- rhombohedral Co3PtPd8Ni4 (R3m, no. 160): PBEsol density of states within about 0.4 eV of the Fermi energy 1.340 states/eV per atom, spin polarization around the Fermi energy -54.05 %, maximum spin magnetic moment on a single atom 1.995 Bohr magnetons
- cubic ZnMn2S4 (Fd-3m, no. 227): PBE density of states within about 0.4 eV of the Fermi energy 0.567 states/eV per atom, spin polarization around the Fermi energy -72.52 %, maximum spin magnetic moment on a single atom 2.001 Bohr magnetons
- orthorhombic Ti2NbTaSi8 (Pmm2, no. 25): LDA density of states within about 0.4 eV of the Fermi energy 0.385 states/eV per atom
- trigonal WMoAl10 (P312, no. 149), applied [11-20]–[1-100] shear of +2.25%: PBE density of states within about 0.4 eV of the Fermi energy 0.195 states/eV per atom, shear stress τ 1.900 GPa
- SnSi11 (P3m1), -2.25% biaxial strain in the (0001) plane: LDA density of states within about 0.4 eV of the Fermi energy 0.090 states/eV per atom
- Pd9Al2Ge (P-3m1): PBE (remark: doubtful) density of states within about 0.4 eV of the Fermi energy 0.604 states/eV per atom
- TeSe (Imma): r²SCAN density of states within about 0.4 eV of the Fermi energy 0.488 states/eV per atom
- monoclinic Ti4Nb4C5 (Cm, no. 8), ε_biax = +3.6% in the (001) plane, all other strains zero: PBE density of states within about 0.4 eV of the Fermi energy 0.515 states/eV per atom, total energy per atom referenced to zero strain 44.01 meV per atom, mean in-plane stress σ_∥ (positive = tensile) 13.91 GPa
- hexagonal Zr3Al3C5 (P63/mmc, no. 194), (0001) biaxial strain, ε = +1%: PBEsol density of states within about 0.4 eV of the Fermi energy 0.097 states/eV per atom, total energy per atom referenced to zero strain 3.622 meV per atom, mean in-plane stress σ_∥ (positive = tensile) 4.731 GPa
- orthorhombic MgAl (Imma, no. 74): AM05 density of states within about 0.4 eV of the Fermi energy 0.421 states/eV per atom
- monoclinic W2Mo2SeTe7 (Pm, no. 6), ε_biax = +2% in the (001) plane, all other strains zero: r²SCAN density of states within about 0.4 eV of the Fermi energy 0.292 states/eV per atom
- tetragonal TlTe (I4/mcm, no. 140): r²SCAN (remark: doubtful) density of states within about 0.4 eV of the Fermi energy 0.224 states/eV per atom